Ag₁₀PtAu (space group Fmmm), ε_biax = +1.5% in the (100) plane by SOGGA -> calculated E_g 0.00 eV